At the DFT-PBEsol level, hexagonal Ti-In-Ga compound Ti6InGa (No. 187) shows a mean density of states in a window of roughly ±0.2 eV centred on EF of 0.939 states/eV per atom, a Voigt–Reuss–Hill shear modulus of 50.79 GPa, a Hill Young's modulus EH of 133.9 GPa, an elastic stiffness constant C11 of 188.0 GPa, an elastic stiffness constant C12 of 100.5 GPa and an elastic stiffness constant C13 of 72.04 GPa. At the PBEsol+D3(BJ) level, tetragonal Ag-Ga compound AgGa3 (No. 123) shows a mean density of states in a window of roughly ±0.2 eV centred on EF of 0.332 states/eV per atom. According to DFT-r2SCAN, tetragonal SnGe7C2 (No. 119) (+2% equibiaxial strain in (100), other strain components zero) (remark: doubtful) has a mean density of states in a window of roughly ±0.2 eV centred on EF of 0.149 states/eV per atom. According to OFR2, tetragonal thallium bismuth telluride (Tl3BiTe4) (No. 139) has a mean density of states in a window of roughly ±0.2 eV centred on EF of 0.500 states/eV per atom.